DFT-r2SCAN predicts that SrZnSi [C2/m] has a mean Bader charge (Sr) of 1.31 e, a mean Bader charge (Zn) of -0.29 e and a mean Bader charge (Si) of -1.01 e.

DFT-r2SCAN gives TlScIn2F6 [R-3] a mean Bader charge (Tl) of 0.80 e, a mean Bader charge (Sc) of 2.23 e, a mean Bader charge (In) of 0.93 e and a mean Bader charge (F) of -0.82 e.

r2SCAN+rVV10 gives Sr6Sb2AsSe [P21/c] a mean Bader charge (Sr) of 1.37 e, a mean Bader charge (Sb) of -2.20 e, a mean Bader charge (As) of -2.15 e and a mean Bader charge (Se) of -1.66 e.

DFT-r2SCAN gives Ca6Si2O [Fm-3m] a mean Bader charge (Ca) of 1.28 e, a mean Bader charge (Si) of -2.59 e and a mean Bader charge (O) of -1.55 e.

r2SCAN+rVV10 predicts that In2S5 [C2/c] has a mean Bader charge (In) of 1.33 e and a mean Bader charge (S) of -0.53 e.

DFT-r2SCAN gives Ag2BeSnS4 [I-42m] a mean Bader charge (Ag) of 0.43 e, a mean Bader charge (Be) of 1.68 e, a mean Bader charge (Sn) of 1.60 e and a mean Bader charge (S) of -1.04 e.

DFT-r2SCAN gives La6PdAg [I4/mmm] a mean Bader charge (La) of 0.50 e, a mean Bader charge (Pd) of -1.65 e and a mean Bader charge (Ag) of -1.34 e.

r2SCAN+rVV10 predicts that Tl4Au6S5 [P31m] has a mean Bader charge (Tl) of 0.62 e, a mean Bader charge (Au) of 0.03 e and a mean Bader charge (S) of -0.53 e.

r2SCAN+rVV10 predicts that Pb2AuI7 [P-1] has a mean Bader charge (Pb) of 1.03 e, a mean Bader charge (Au) of 0.15 e and a mean Bader charge (I) of -0.32 e.

DFT-r2SCAN gives Sr2Cu3GaAl4 [P-4m2] a mean Bader charge (Sr) of 1.33 e, a mean Bader charge (Cu) of -1.58 e, a mean Bader charge (Ga) of -1.27 e and a mean Bader charge (Al) of 0.84 e.

r2SCAN+rVV10 gives C14H20N2O2 [P21/c] a mean Bader charge (C) of 0.28 e, a mean Bader charge (H) of 0.03 e, a mean Bader charge (O) of -1.12 e and a mean Bader charge (N) of -1.16 e.

DFT-r2SCAN predicts that La2Pd5Cu2In [P4/mbm] has a mean Bader charge (La) of 1.54 e, a mean Bader charge (Pd) of -0.64 e, a mean Bader charge (Cu) of -0.10 e and a mean Bader charge (In) of 0.31 e.

DFT-r2SCAN predicts that Y2Ni3RuAs4 [P-4m2] has a mean Bader charge (Y) of 1.76 e, a mean Bader charge (Ni) of -0.20 e, a mean Bader charge (Ru) of -0.47 e and a mean Bader charge (As) of -0.61 e.

DFT-r2SCAN predicts that Ti3Zn2In2 [Cmmm] has a mean Bader charge (Ti) of 1.00 e, a mean Bader charge (Zn) of -0.65 e and a mean Bader charge (In) of -0.86 e.

DFT-r2SCAN predicts that Co2Zn2B [P4/mbm] has a mean Bader charge (Co) of -0.15 e, a mean Bader charge (Zn) of 0.30 e and a mean Bader charge (B) of -0.29 e.

r2SCAN+rVV10 predicts that Sr2Rh2Br [P63/mmc] has a mean Bader charge (Sr) of 1.40 e, a mean Bader charge (Rh) of -0.96 e and a mean Bader charge (Br) of -0.89 e.

r2SCAN+rVV10 predicts that Sr3AcSb2N [Immm] has a mean Bader charge (Sr) of 1.41 e, a mean Bader charge (Ac) of 1.73 e, a mean Bader charge (Sb) of -2.00 e and a mean Bader charge (N) of -1.97 e.

DFT-r2SCAN gives Ba3Pd4Zn4 [I-43m] a mean Bader charge (Ba) of 1.19 e, a mean Bader charge (Pd) of -0.80 e and a mean Bader charge (Zn) of -0.09 e.

r2SCAN+rVV10 predicts that LaYSe2 [R-3m] has a mean Bader charge (La) of 1.45 e, a mean Bader charge (Y) of 1.75 e and a mean Bader charge (Se) of -1.60 e.

DFT-r2SCAN predicts that CrNi8Ir2 [C2/m] has a mean Bader charge (Cr) of 0.87 e, a mean Bader charge (Ni) of -0.01 e and a mean Bader charge (Ir) of -0.39 e.

DFT-r2SCAN gives Y3RhZn2 [Cmmm] a mean Bader charge (Y) of 1.53 e, a mean Bader charge (Rh) of -2.03 e and a mean Bader charge (Zn) of -1.28 e.

r2SCAN+U predicts that LiMn(SO4)(OH) [P21/c] has a mean Bader charge (Li) of 0.91 e, a mean Bader charge (Mn) of 1.59 e, a mean Bader charge (H) of 0.60 e, a mean Bader charge (S) of 4.09 e and a mean Bader charge (O) of -1.44 e.

DFT-r2SCAN predicts that Cs3TiF7 [P4/mbm] has a mean Bader charge (Cs) of 0.93 e, a mean Bader charge (Ti) of 2.53 e and a mean Bader charge (F) of -0.76 e.

DFT-r2SCAN predicts that Sm2Zn(SO4)2(TeO3)2 [P-1] has a mean Bader charge (Sm) of 2.33 e, a mean Bader charge (Zn) of 1.42 e, a mean Bader charge (Te) of 2.41 e, a mean Bader charge (S) of 4.09 e and a mean Bader charge (O) of -1.36 e.

DFT-r2SCAN gives BaRh2In3 [Cmcm] a mean Bader charge (Ba) of 1.21 e, a mean Bader charge (Rh) of -0.84 e and a mean Bader charge (In) of 0.16 e.

DFT-r2SCAN gives MgIn5 [P-6m2] a mean Bader charge (Mg) of 1.26 e and a mean Bader charge (In) of -0.25 e.

DFT-r2SCAN predicts that TaNbWMn [F-43m] has a mean Bader charge (Ta) of 0.62 e, a mean Bader charge (Nb) of 0.76 e, a mean Bader charge (W) of -1.02 e and a mean Bader charge (Mn) of -0.36 e.

r2SCAN+rVV10 gives C14H22CoN4O12 [P-1] a mean Bader charge (N) of -1.32 e, a mean Bader charge (H) of 0.36 e, a mean Bader charge (Co) of 1.43 e, a mean Bader charge (C) of 0.78 e and a mean Bader charge (O) of -1.25 e.

DFT-r2SCAN predicts that NiPt2Zn3 [P4/mmm] has a mean Bader charge (Ni) of -0.23 e, a mean Bader charge (Pt) of -0.67 e and a mean Bader charge (Zn) of 0.52 e.

DFT-r2SCAN gives CaBi2O5 [P21/c] a mean Bader charge (Ca) of 1.63 e, a mean Bader charge (Bi) of 2.20 e and a mean Bader charge (O) of -1.21 e.

r2SCAN+rVV10 gives CsRbPtTe2 [Imm2] a mean Bader charge (Cs) of 0.73 e, a mean Bader charge (Rb) of 0.78 e, a mean Bader charge (Pt) of -0.52 e and a mean Bader charge (Te) of -0.50 e.

DFT-r2SCAN gives Zn8Al [I4/mmm] a mean Bader charge (Zn) of -0.07 e and a mean Bader charge (Al) of 0.54 e.